DFT results

Crystal; Theory; Remark; 298 K reaction enthalpy [eV]
reaction 2 AlH3(N(CH3)3)(g) + MoO2Cl2(g) → Mo(s) + 2 AlCl(g) + N(CH3)3(g) + HCN(g) + 2 CO(g) + 7 H2(g); ωB97M(2) with measured sublimation enthalpies; the same calculation in ωB97M-V missed its lab check; 5.36
reaction CoCp(CO)2(g) + 6 SiH2Cl2(g) → CoSi2(s) + 4 SiHCl3(g) + 5/2 C2H2(g) + 2 CO(g) + 4 H2(g); ωB97M(2) with measured sublimation enthalpies and rev-vdW-DF2's formation energy of the solid; the same calculation in ωB97M-V missed its lab check; 5.70
the reaction Ru(CH2CHCHCH2)(CO)3(g) + 11/2 O2(g) → Ru(s) + 4 CO2(g) + 3 CO(g) + 3 H2O(g); ωB97M(2) with measured sublimation enthalpies; the same calculation in ωB97M-V missed its lab check; -22.36
the reaction 2 Al(C2H5)3(g) + 1/2 [RhCl3]2(g) → RhAl(s) + AlCl3(g) + 3 C2H4(g) + 3 C2H6(g); ωB97M(2) with measured sublimation enthalpies and rev-vdW-DF2's formation energy of the solid; the same calculation in ωB97M-V missed its lab check; -7.01